{"formula": "InGaZnO4 (amorphous, low density, 4.75 g/cm³)", "case": "Zn atom (with a share of the trapped electrons; neighbours O at 1.99, 2.00 and 2.04 Å; nearest metal Zn at 2.35 Å; 2.98 Å from the defect) at an O vacancy holding one H (charge -1; as H on metal; the missing O was bonded to 1 In, 2 Ga and 1 Zn; nearest metals Ga at 1.9 Å, Ga at 2.2 Å, In at 2.3 Å, Ga at 2.9 Å and Zn at 3.0 Å)", "xc": "LAK ΔSCF on r2SCAN geometries", "remark": "not checked against measurements; a learned potential made the glass; metals trap two of the electrons, and in HSE06 such forms are almost never as stable as charge +1; without the cell's charged background, about 0.2 eV higher per unit of positive charge", "Zn 2p binding energy relative to the average for zinc in the defect-free film [eV]": -0.18}